We ran r2SCAN on an O atom (of a hydroxyl; neighbours Ga at 1.94 Å (which has 4 O), Zn at 2.08 Å (4 O), In at 2.46 Å (5 O); H at 0.979 Å; 0.98 Å from the defect) at interstitial H (charge -1; as a hydroxyl; nearest metals Ga at 2.4 Å, In at 2.4 Å, Zn at 2.4 Å, In at 2.7 Å and Ga at 3.4 Å) in amorphous InGaZnO4 (cooled at 3 K/ps) (remark: such values missed their lab check; a learned potential made the glass; metals trap two of the electrons, and in HSE06 such forms are almost never as stable as charge +1; includes a lasting rearrangement of the glass) and found that its C_Q (e²qQ/h) of ¹⁷O is -5.22 MHz and its quadrupolar asymmetry parameter η<sub>Q</sub> is 0.20.